DFT results

r2SCAN+rVV10 gives a surface Hf atom (bonded to 4 O and 2 F, and to F of the adsorbate; 1.0 Å below the adsorbate-free surface's top heavy atom) beside intact adsorbed SiF4 on monoclinic HfO₂ with a fluorinated (001) face carrying bridging fluorine at an areal density of 7.6 nm⁻² (0.95 nm⁻² coverage) (remark: one of several forms of this termination; the surface is metastable, as it has a lower form; at best metastable, as a reacted form is lower) a shortest bond length Hf-O of 2.02 Å, a longest bond length Hf-O of 2.27 Å, a shortest bond length Hf-F of 2.07 Å, a longest bond length Hf-F of 2.12 Å and a bond length Hf-F (to the adsorbate) of 2.23 Å.